DFT-PBEsol run on polar orthorhombic (Pca21) HfO2 with Ca on 3.12% of the cation sites, compensating vacancies on 1.56% of the O sites and uncompensated vacancies on 1.56% of the O sites, stress-free, one quasi-random Hf31CaO62 cell (remark: not checked against measurements) finished: mean static dielectric constant at fixed strain = 22.3, average high-frequency dielectric constant ε∞ = 5.26, ε11^S (static, a = long axis) = 19.9, constant-strain static dielectric constant, b-axis component = 24.2, εcc(0) at fixed strain, c being the polar axis = 23.0
LC-ωPBE-D3(BJ)/SMD//B3LYP-D4 run on the aqueous cleavage of the Si-N bond of Si(NH2)(OH)2-NH2 (a cluster model of silicon nitride) by two HF, 3 further explicit waters, etchant at 1 mol/L, its parts already together, associative path (remark: this method missed its lab check; ωB97M-V's Si-N barriers are far below those from measured etch rates) finished: Δ‡G at 25 °C (greatest increase from the reactants or any preceding local minimum) = 46.4 kJ mol⁻¹, per-bond log10 TST rate (rate in s⁻¹) for 1 M preassociated etchant at T = 25 °C = 4.7
DFT-HSE06 run on Si vacancy defect near the (001) Si/Si2N2O interface, 9.0 Å deep on the Si side of interface 2, 4 Si bonds at the site (remark: one site in one model; a nearby site is lower; a lower state of another sort isn't counted; a broken-symmetry spin state; this method missed its lab check) finished: energy of the +1/0 charge transition level above the valence-band maximum of silicon = 0.10 eV, trap depth below the Si conduction band, +1/0 transition = 1.02 eV, (+1/0) charge transition level above the a-Si2N2O VBM = 1.91 eV, trap level (+1/0) below EC of a-Si2N2O = 3.09 eV
DFT-HSE06 run on B1 magnesium oxide, boron-fluorine pair (B_Mg–F_O), charge -1, spin 1/2, about Cs symmetry, nucleus: O with 5 Mg at 1.98 to 2.06 Å, 3.24 Å from the atom with the most spin finished: p-orbital spin population in the atom's PAW sphere = 0.005 electrons
DFT-r2SCAN run on cubic Mo3Al (space group No. 223), zinc-on-aluminum substitution (remark: not checked against measurements) finished: solution energy of Zn relative to bulk Zn and bulk Al = 0.97 eV
DFT-r2SCAN run on interstitial H near the interface of Al2SiO5 on GaN(0001), 1.8 Å into the amorphous Al2SiO5 from interface 1, the Ga face, (0001), of GaN against Al2SiO5, bonded to 1 O at charge +1, bonded to 1 Si at charge -1, Fermi level at the VBM of GaN, against H2 molecules (remark: one site in one model; its depth differs with its charge; not checked against measurements) finished: E_form(q = +1) = -1.99 eV
HSE06 ΔSCF on r2SCAN geometries run on rutile GeO2 (space group P42/mnm), Rh on Ge's site, charge -1, atom: Ge with 6 O at 1.84 to 1.92 Å, 2.9 Å from the defect (remark: such values missed their lab check) finished: ΔBE(Ge 2p) vs. defect-free bulk = -0.59 eV
HSE06 on r2SCAN geometries run on amorphous Ga-Zn oxide (Ga:Zn = 2:1), O atom (of a hydroxyl; neighbours Ga at 2.00 Å (which has 5 O), Ga at 2.14 Å (5 O), Zn at 2.15 Å (4 O); H at 0.976 Å; 0.98 Å from the defect) at interstitial H (charge -1; as a hydroxyl; nearest metals Ga at 2.5 Å, Zn at 2.6 Å, Ga at 2.7 Å, Zn at 2.7 Å and Zn at 2.9 Å) (remark: such values missed their lab check; a learned potential made the glass; metals trap two of the electrons; includes a lasting rearrangement of the glass) finished: ¹⁷O NMR quadrupolar coupling parameter C_Q = -5.79 MHz, asymmetry ηQ of the quadrupole coupling tensor = 0.46
ωB97X-D3(BJ) run on reactant complex of the gas-phase addition WO2Cl2 + SiH3N(CH3)2 → WO(N(CH3)2)(SiH3O)Cl2, S = 0 finished: ΔS(298 K, 1 bar) relative to separated reactants = -198.1 J/(mol K), total Hirshfeld charge of the reactant 1 fragment = -0.25 e
HSE06 ΔSCF on r2SCAN geometries run on 4H-silicon carbide (space group No. 186), boron-magnesium pair (B_C–Mg_Si), 4H polytype, charge -1, on the C site with 4 Si at 1.89 Å and the Si site with 4 C at 1.89 to 1.90 Å, atom: Si with 3 C at 1.87 to 1.91 Å and 1 B at 1.92 Å, 1.9 Å from the defect (remark: such values missed their lab check; the frozen core may make Si's shifts 10 to 20% too large) finished: Si 2p binding energy shift with respect to the corresponding site in the pristine bulk = -0.77 eV, Si 2p XPS chemical shift vs. the mean of all silicon sites in the defect-free crystal = -0.79 eV
DFT-PBEsol run on SiO2(101) (α-cristobalite, 4.9 single silanols/nm²), band of the bend of OH bonded to Hf and Si (mixed with the Si-O stretch of O bonded to Hf and Si; 2 modes per cell) at the reacting site after the step O-HfI3* + NH3 → O-HfI2(NH2)* + HI (earlier: HfI4 binds at O-H and loses I as HI), 1.6 nm² supercell (remark: not checked against measurements; another conformer than in r2SCAN+rVV10; the product may have lower forms) finished: infrared band strength per cell for out-of-plane polarisation = 560 km/mol
DFT-r2SCAN run on amorphous In-Ga oxide (In:Ga = 2:1), O atom (bonded to 2 In and 1 Ga; 2.58 Å from the defect) at interstitial H (charge +1; as a hydroxyl; nearest metals In at 2.5 Å, In at 2.6 Å, In at 2.7 Å, In at 2.7 Å and Ga at 3.2 Å) (remark: such values missed their lab check; a learned potential made the glass) finished: ¹⁷O NMR quadrupolar coupling parameter C_Q = 4.38 MHz, asymmetry ηQ of the quadrupole coupling tensor = 0.37
optB88-vdW//rev-vdW-DF2 run on the reaction Si3H8* → SiH3SiH2SiH2* + H* on Si-terminated TaSi2(10-12) precovered with 7.9 CH3O per nm², 1.53 nm² cell (remark: the same calculation in rev-vdW-DF2 missed its lab check on clean surfaces' barriers; the surface itself rearranges; the layer rearranges into a lower form than its reference; an adsorbed state may be short-lived; it may split as it lands; the layer has a lower arrangement that the search missed; counts from the reactant's rearranged layer; the top may be too high, as its layer is in a higher form than the reactant's; the search may have missed a lower arrangement of the layer; may include a further rebuilding of the surface; getting through the layer probably has a higher barrier) finished: intrinsic activation energy of the surface step, from the adsorbed reactant = 1.38 eV
r2SCAN+rVV10 run on CHF3 adsorbed on bare wurtzite-phase ZnO(10-10), non-dissociative adsorption, θ = 0.75 nm⁻² (remark: not checked against measurements) finished: binding energy to the surface (negative if bound) = -0.62 eV
r2SCAN ΔSCF run on amorphous Al2O3 sandwiched between W(110) electrodes with 6.2 additional O atoms/nm², O atom (bonded to 1 Al at 1.84 Å and 3 W at 2.10 to 2.21 Å; 3.3 Å from the defect's centre; 1.3 Å outside the electrode's outer plane) at an O vacancy (1.4 Å outside the electrode's outer plane) in a stack (remark: atoms' shifts narrowly missed their lab check; one small model of the interface; the stack has a lower, rebuilt form) finished: O 1s binding energy shift with respect to the same atom without the defect = 0.08 eV
DFT-PBEsol run on β-Si3N4(0001) with 6.0 NH2 and 6.0 NH per nm², band of the rock of NH2 bonded to Si (mixed with the antisymmetric Si-N stretch of NH bonded to two Si; 4 modes per cell) at the reacting site before the step N-H* + HfCl4 → N-HfCl3* + HCl, 1.5 nm² cell (remark: such values missed their lab check in r2SCAN+rVV10; less sure, as it couples to atoms that were held) finished: harmonic band position averaged over modes with intensities as weights = 893 1/cm